First-principles data

YPtCl7 (R3) / r2SCAN+D4 / energy of formation -1.5 eV/atom